Calculations on RuFe₃P₄ (C2, No. 5) with PBEsol+DMFT yield a calculated VBM–CBM gap of 0.0 eV.